First-principles data

SiGe (P$\bar{6}$m2, No. 187), (10$\bar{1}$0) in-plane biaxial strain of -1.5%, no out-of-plane cell relaxation | GFN1-xTB (tight binding) | energy relative to the unstrained cell 6.211 meV/atom | mean in-plane stress, positive in tension -2.972 GPa
BiTaTe$_{4}$ (Pmn2$_{1}$, No. 31), -0.8% (001) biaxial strain | PBE+D3(BJ) | energy relative to the unstrained cell 0.863 meV/atom | mean in-plane stress, positive in tension -0.567 GPa
W$_{5}$GeSi$_{2}$ (Ima2, No. 46), -1.2% (100) biaxial strain | PET-MAD-S 1.6 (machine-learned potential) | energy relative to the unstrained cell 7.428 meV/atom | mean in-plane stress, positive in tension -6.841 GPa
corundum-type In2O3 (R-3c), +1.5% shear strain between [1-100] and [0001] | r²SCAN | energy relative to the unstrained cell 0.593 meV/atom | shear stress 0.988 GPa
B20 MnSi, uniaxial strain ε = +1.2% along [110] | MACE-MPA-0 (machine-learned potential) | energy relative to the unstrained cell 1.506 meV/atom | uniaxial stress, positive in tension 3.411 GPa
BaSrNb$_{2}$O$_{6}$ (Fm$\bar{3}$m, No. 225), +1% (001) biaxial strain | CHGNet 0.3.0 (machine-learned potential) | energy relative to the unstrained cell 2.093 meV/atom | mean in-plane stress, positive in tension 2.579 GPa
Sn$_{2}$GeSi (Pmm2, No. 25), -0.75% (001) biaxial strain | GFN1-xTB (tight binding) | energy relative to the unstrained cell 0.782 meV/atom | mean in-plane stress, positive in tension -0.563 GPa
Si$_{2}$GeSn (P$\bar{4}$m2, No. 115), -0.5% (110) biaxial strain | PET-MAD-S 1.6 (machine-learned potential) | energy relative to the unstrained cell 0.351 meV/atom | mean in-plane stress, positive in tension -0.491 GPa
YFe$_{3}$ (R$\bar{3}$m, No. 166), +0.8% (0001) biaxial strain | MACE-MPA-0 (machine-learned potential) | energy relative to the unstrained cell 1.069 meV/atom | mean in-plane stress, positive in tension 1.380 GPa
Ni$_{8}$GeSi$_{7}$ (Pm, No. 6), uniaxial strain ε = +4.5% along [100] | GGA-PBEsol (remark: doubtful) | energy relative to the unstrained cell 8.036 meV/atom
Li2InPb (Fm-3m), +2% biaxial strain in the (001) plane | PET-MAD-S 1.6 (machine-learned potential) | energy relative to the unstrained cell 1.806 meV/atom | mean in-plane stress, positive in tension 0.718 GPa
Fe$_{3}$NiN (Pm$\bar{3}$m, No. 221), uniaxial strain ε = +0.75% along [110] | DFT-LDA (remark: doubtful: it includes the strain energy of another functional's geometry) | energy relative to the unstrained cell 2.951 meV/atom
Li2HfMoO6 (R3), +1.6% biaxial strain in the (0001) plane, other dimensions held | PET-OMat-S (machine-learned potential) | energy relative to the unstrained cell 5.071 meV/atom | mean in-plane stress, positive in tension 4.283 GPa
Ge$_{3}$Si$_{3}$N$_{8}$ (C2, No. 5), uniaxial strain ε = -3% along [001] | PET-OMAD-S (machine-learned potential) | energy relative to the unstrained cell 5.719 meV/atom | uniaxial stress, positive in tension -5.766 GPa
TiSe$_{2}$, 2D sheet, biaxially strained in plane by +3% | PET-MAD-S 1.6 (machine-learned potential) | energy relative to the unstrained cell 16.97 meV/atom | mean in-plane stress, positive in tension 2.402 N/m
CaMgHf2P4 (P4/mmm), +2.25% shear strain between [110] and [001] | DFT-LDA | energy relative to the unstrained cell 1.287 meV/atom | shear stress 1.023 GPa
Zn$_{2}$CdGa$_{2}$GeO$_{8}$ (Cm, No. 8), uniaxial strain ε = -1% along [010] | GGA-PBE | energy relative to the unstrained cell 0.599 meV/atom | uniaxial stress, positive in tension -1.455 GPa
Bi$_{2}$Os$_{2}$O$_{7}$ (Fd$\bar{3}$m, No. 227), +1.5% (001) biaxial strain | r²SCAN | energy relative to the unstrained cell 5.212 meV/atom | mean in-plane stress, positive in tension 4.604 GPa
Sr$_{4}$Ti$_{3}$O$_{10}$ (I4/mmm, No. 139), uniaxial strain ε = +0.8% along [100] | rigid-ion Morse (force field) | energy relative to the unstrained cell 0.396 meV/atom | uniaxial stress, positive in tension 1.222 GPa
Sn$_{2}$Si$_{2}$CGe$_{3}$ (Amm2, No. 38), uniaxial ε_[010] = +1.5%, ε$_{⊥}$ = 0 | SevenNet-l3i5 (machine-learned potential) (remark: doubtful: it relaxed to a cell whose proportions differ from the given one's by over 8%) | energy relative to the unstrained cell 1.374 meV/atom | uniaxial stress, positive in tension 1.309 GPa
Mg$_{3}$ZnS$_{3}$Se (Pmm2, No. 25), -1% (001) biaxial strain | WC | energy relative to the unstrained cell 0.762 meV/atom | mean in-plane stress, positive in tension -0.539 GPa
MgPb2S2Se (Immm), -1.2% biaxial strain in the (001) plane | DFT-LDA | energy relative to the unstrained cell 2.630 meV/atom | mean in-plane stress, positive in tension -1.544 GPa
W$_{4}$S$_{3}$Se$_{5}$ (Pm, No. 6), under +1.2% shear between [010] and [001] | MACE-MPA-0+D3(BJ) (machine-learned potential) | energy relative to the unstrained cell 0.152 meV/atom | shear stress 0.200 GPa
willemite-II Si$_{3}$N$_{4}$ (I$\bar{4}$3d, No. 220), uniaxial strain ε = +1.5% along [001] | PET-OMAD-S (machine-learned potential) | energy relative to the unstrained cell 1.468 meV/atom | uniaxial stress, positive in tension 3.324 GPa
BaTiO$_{3}$ (Amm2, No. 38), -1.2% (100) biaxial strain | rigid-ion Morse (force field) (remark: doubtful) | energy relative to the unstrained cell 2.533 meV/atom | mean in-plane stress, positive in tension -2.671 GPa
Mn3Co2Ni7 (P2/m), +0.8% biaxial strain in the (001) plane | MACE-MPA-0 (machine-learned potential) | energy relative to the unstrained cell 1.664 meV/atom | mean in-plane stress, positive in tension 2.887 GPa
full-Heusler FeCo$_{2}$In, uniaxial strain ε = +2% along [111] | PET-OMat-S (machine-learned potential) | energy relative to the unstrained cell 3.379 meV/atom | uniaxial stress, positive in tension 3.904 GPa
HfZr$_{2}$TiO$_{8}$ (P2/m, No. 10), -1% (001) biaxial strain | r²SCAN | energy relative to the unstrained cell 2.359 meV/atom | mean in-plane stress, positive in tension -3.104 GPa
Ti$_{5}$C$_{2}$N$_{3}$ (I4/mmm, No. 139), uniaxial strain ε = +3% along [001] | PET-OMat-S (machine-learned potential) | energy relative to the unstrained cell 11.18 meV/atom | uniaxial stress, positive in tension 11.47 GPa
MnS (P6$_{3}$/mmc, No. 194), uniaxial strain ε = -1.2% along [0001] | PET-OMat-S (machine-learned potential) | energy relative to the unstrained cell 0.568 meV/atom | uniaxial stress, positive in tension -1.034 GPa
Ni4GeSi3 (R3), +3% biaxial strain in the (0001) plane | MACE-MPA-0 (machine-learned potential) | energy relative to the unstrained cell 13.50 meV/atom | mean in-plane stress, positive in tension 5.813 GPa
anatase TiO$_{2}$ (I4$_{1}$/amd, No. 141), -0.8% (100) biaxial strain | Buckingham (force field) | energy relative to the unstrained cell 1.845 meV/atom | mean in-plane stress, positive in tension -3.324 GPa